With r2SCAN meta-GGA, we obtain for orthorhombic ThWB4(110) (space group #65) a surface energy per unit area of 2.20 J/m².
Calculations on L12 ScAl3(221) (space group #221) with r2SCAN meta-GGA yield a surface energy per unit area of 1.50 J/m².